{"formula": "cubic ScPd2Tl", "sg": "Fm-3m, cubic", "xc": "DFT-r2SCAN", "mean atomic volume [Å³ per atom]": 17.9}